DFT results

compound, case, method, remark, result
clean rutile TiO2(110) slab, "ordered monolayer of the thiol C6HF5S (R-SH → RS* + H*, R = pentafluorophenyl, H* on a surface anion), molecules packed at 2.09 per nm², 2 to a cell", optB88-vdW on rev-vdW-DF2 geometries, not checked against measurements; sensitive to the slab's thickness, monolayer formation energy per molecule from the uncoated substrate and the vapor (negative values favorable) -1.55 eV
bare Au(111) surface, "ordered monolayer of the carboxylic acid C12H24O3 (R-COOH → RCOO* + ½ H2, R = 11-hydroxyundecyl), molecules packed at 4.58 per nm², 1 to a cell", optB88-vdW on rev-vdW-DF2 geometries, not checked against measurements; without the herringbone reconstruction, monolayer formation energy per molecule from the uncoated substrate and the vapor (negative values favorable) -1.16 eV
bare AlN(10-10) surface, "ordered monolayer of the carboxylic acid C7HF5O2 (R-COOH → RCOO* + H*, R = pentafluorophenyl, H* on a surface anion), molecules packed at 2.59 per nm², 2 to a cell", BEEF-vdW on rev-vdW-DF2 geometries, not checked against measurements, monolayer formation energy per molecule from the uncoated substrate and the vapor (negative values favorable) -4.65 eV
4H-SiC(0001) slab whose top Si atoms each carry one OH, "ordered monolayer of the silanetriol C7H10O3Si (O-H* + R-Si(OH)3 → O-Si(OH)2R* + H2O, R = benzyl), molecules packed at 4.88 per nm², 2 to a cell", rev-vdW-DF2, not checked against measurements; on the hexagonally stacked one of this polytype's two terraces; the silanes aren't cross-linked, monolayer formation energy per molecule from the uncoated substrate and the vapor (negative values favorable) -0.01 eV; reaction energy per unit area relative to the uncoated surface and gas-phase molecules (negative = favorable) 0.0 eV/nm²
bare rutile SnO2(110), "ordered monolayer of the carboxylic acid C12H25NO2 (R-COOH → RCOO* + H*, R = 11-aminoundecyl, H* on a surface anion), 2.33 molecules per nm², 1 per cell", r2SCAN+rVV10 on rev-vdW-DF2 geometries, not checked against measurements; sensitive to the slab's thickness, monolayer formation energy per molecule from the uncoated substrate and the vapor (negative values favorable) -3.81 eV
bare Cu(110), "ordered monolayer of the phosphonic acid C18H39O3P (R-PO(OH)2 → RPO3H* + ½ H2, R = octadecyl), 3.72 molecules per nm², 1 per cell", rev-vdW-DF2, not checked against measurements; a thicker slab binds a little more weakly, monolayer formation energy per molecule from the uncoated substrate and the vapor (negative values favorable) -3.30 eV; reaction energy per unit area relative to the uncoated surface and gas-phase molecules (negative = favorable) -12.3 eV/nm²
bare Ru(0001) surface, "ordered monolayer of the carboxylic acid C19H38O2 (R-COOH → RCOO* + ½ H2, R = octadecyl), molecules packed at 3.97 per nm², 1 to a cell", optB88-vdW on rev-vdW-DF2 geometries, not checked against measurements, monolayer formation energy per molecule from the uncoated substrate and the vapor (negative values favorable) -3.48 eV
bare Rh(111) surface, "ordered monolayer of the alcohol C4H10O (R-OH → RO* + ½ H2, R = butyl), molecules packed at 4.02 per nm², 1 to a cell", r2SCAN+rVV10 on rev-vdW-DF2 geometries, not checked against measurements, monolayer formation energy per molecule from the uncoated substrate and the vapor (negative values favorable) -0.77 eV; work function of the bare surface 5.24 eV
bare Al(111) surface, "ordered monolayer of the carboxylic acid C13H23F3O2 (R-COOH → RCOO* + ½ H2, R = 12,12,12-trifluorododecyl), molecules packed at 3.63 per nm², 1 to a cell", r2SCAN+rVV10 on rev-vdW-DF2 geometries, not checked against measurements; a thicker slab binds a little more weakly, monolayer formation energy per molecule from the uncoated substrate and the vapor (negative values favorable) -2.76 eV
Si(110) with a full monolayer of atomic H in atop positions, "ordered monolayer of the alkyne C20H38 (Si-H* + R-C≡CH → Si-CH=CHR*, R = octadecyl), molecules packed at 3.19 per nm², 2 to a cell", rev-vdW-DF2, not checked against measurements, monolayer formation energy per molecule from the uncoated substrate and the vapor (negative values favorable) -3.51 eV; reaction energy per unit area relative to the uncoated surface and gas-phase molecules (negative = favorable) -11.2 eV/nm²
bare Ta(110), "ordered monolayer of the phosphonic acid C4H11O3P (R-PO(OH)2 → RPO3* + H2, R = butyl), 5.21 molecules per nm², 2 per cell", optB88-vdW on rev-vdW-DF2 geometries, not checked against measurements, monolayer formation energy per molecule from the uncoated substrate and the vapor (negative values favorable) -4.03 eV
bare Co(0001) surface, "ordered monolayer of the phosphonic acid C6H6F9O3P (R-PO(OH)2 → RPO3H* + ½ H2, R = 1H,1H,2H,2H-perfluorohexyl), molecules packed at 3.81 per nm², 2 to a cell", rev-vdW-DF2, not checked against measurements, monolayer formation energy per molecule from the uncoated substrate and the vapor (negative values favorable) -2.13 eV; reaction energy per unit area relative to the uncoated surface and gas-phase molecules (negative = favorable) -8.1 eV/nm²; work function of the bare surface 5.23 eV
bare (1-102) surface of α-Al2O3, "ordered monolayer of the thiol C12H26S (R-SH → RS* + H*, R = dodecyl, H* on a surface anion), molecules packed at 2.74 per nm², 2 to a cell", optB88-vdW on rev-vdW-DF2 geometries, not checked against measurements, monolayer formation energy per molecule from the uncoated substrate and the vapor (negative values favorable) -2.65 eV
bare RuAl(110) surface, "ordered monolayer of the phosphonic acid C8H19O3P (R-PO(OH)2 → RPO3H* + ½ H2, R = octyl), molecules packed at 3.19 per nm², 2 to a cell", r2SCAN+rVV10 on rev-vdW-DF2 geometries, not checked against measurements; r2SCAN+rVV10's magnetism here may be an artefact, monolayer formation energy per molecule from the uncoated substrate and the vapor (negative values favorable) -2.65 eV; work function of the bare surface 4.82 eV
bare Pt(111), "ordered monolayer of the carboxylic acid C13H23F3O2 (R-COOH → RCOO* + ½ H2, R = 12,12,12-trifluorododecyl), 4.28 molecules per nm², 2 per cell", rev-vdW-DF2, not checked against measurements, monolayer formation energy per molecule from the uncoated substrate and the vapor (negative values favorable) -1.21 eV; reaction energy per unit area relative to the uncoated surface and gas-phase molecules (negative = favorable) -5.2 eV/nm²; work function of the bare surface 5.99 eV
pristine m-ZrO2(-111), "ordered monolayer of the phosphonic acid C12H24F3O3P (R-PO(OH)2 → RPO3H* + H*, R = 12,12,12-trifluorododecyl, H* on a surface anion), molecules packed at 2.25 per nm², 1 to a cell", BEEF-vdW on rev-vdW-DF2 geometries, "not checked against measurements; protons moved, so the layer isn't quite the equation's product", monolayer formation energy per molecule from the uncoated substrate and the vapor (negative values favorable) -3.55 eV
bare Ni(111) surface, "ordered monolayer of the phosphonic acid C7H9O3P (R-PO(OH)2 → RPO3H* + ½ H2, R = benzyl), molecules packed at 3.85 per nm², 2 to a cell", BEEF-vdW on rev-vdW-DF2 geometries, not checked against measurements, monolayer formation energy per molecule from the uncoated substrate and the vapor (negative values favorable) -1.13 eV; work function of the bare surface 5.28 eV
"bare tetragonal SrTiO3(001), SrO-ended", "ordered monolayer of the amine C6H7N (R-NH2 → RNH2*, R = phenyl), 4.95 molecules per nm², 3 per cell", optB88-vdW on rev-vdW-DF2 geometries, "not checked against measurements; protons moved, so the layer isn't quite the equation's product", monolayer formation energy per molecule from the uncoated substrate and the vapor (negative values favorable) -1.21 eV
bare TiN(100), "ordered monolayer of the phosphonic acid C11H23O3P (R-PO(OH)2 → RPO3H* + ½ H2, R = undec-10-enyl), 4.48 molecules per nm², 2 per cell", rev-vdW-DF2, not checked against measurements, monolayer formation energy per molecule from the uncoated substrate and the vapor (negative values favorable) -3.79 eV; reaction energy per unit area relative to the uncoated surface and gas-phase molecules (negative = favorable) -17.0 eV/nm²; work function of the bare surface 3.19 eV
bare Ir(111) surface, "ordered monolayer of the thiol C6H5F9S (R-SH → RS* + ½ H2, R = 1H,1H,2H,2H-perfluorohexyl), molecules packed at 2.24 per nm², 1 to a cell", r2SCAN+rVV10 on rev-vdW-DF2 geometries, not checked against measurements; a thicker slab probably binds a little more strongly, monolayer formation energy per molecule from the uncoated substrate and the vapor (negative values favorable) -2.43 eV